Computed values

Task: estimate the HSE result for CaHfN₂ in R-3m (remark: doubtful: it includes the strain energy of another functional's geometry).
Answer: heat of formation -1.7 eV atom⁻¹

Q: What does HSE give for La5Tl3 in I4/mcm?
A: The average DOS within approximately ±0.4 eV of the Fermi level is 0.744 states/eV per atom.

Q: What does r²SCAN give for a neutral hafnium antisite on the iridium site in ScHfIrPd in F-43m (32-atom simulation cell, with respect to the elemental phases)?
A: The formation enthalpy is 3.8 eV.

Task: estimate the r²SCAN result for a vanadium substitutional on niobium in FeNbF₆ in Fm-3m (sublattice concentration 1/4) (remark: doubtful: the run may have ended in a false, metastable or unconverged electronic or spin state).
Answer: average DOS within approximately ±0.4 eV of the Fermi level 0.464 states/eV per atom, DOS spin polarization near EF -43.45 % and net magnetic moment of the simulation cell (spin only) 16.82 μ_B

Task: estimate the GGA-PBEsol result for Mg₂TiO₄ in P-1 (remark: doubtful).
Answer: electron effective mass 2.13 m0

Q: What does DFT-LDA give for the (001) surface of Ca8Mg2Rh in C2/m (20.1 Å film)?
A: The work function Φ is 2.0 eV.

Task: estimate the GGA-PBEsol result for BaZn₂O₃ in Immm.
Answer: compression modulus 126 GPa

Task: estimate the DFT-LDA result for the (101) surface of La4Sc in I4/mmm (7.2 Å film).
Answer: average DOS within approximately ±0.2 eV of the Fermi level 1.729 states/eV per atom

Q: What does GGA-PBEsol give for Ta₃Mn₃Co₃Al₂Ga in Imm2?
A: The V/N is 13 Å³ per atom.

Task: estimate the r²SCAN result for a neutral gallium antisite on the aluminum site (site 2 of 6) in ScGaAl₆N₈ in Pm (32-atom simulation cell, with respect to the elemental phases).
Answer: formation enthalpy 1.9 eV

Task: estimate the r2SCAN+rVV10 result for the KLiS (100) surface in P4/nmm (thickness t = 8.5 Å).
Answer: EA 1.3 eV

Task: estimate the EV93 result for Ba₄IrO₆ in R-3c.
Answer: highest spin magnetic moment among all atomic sites 0.598 μ_B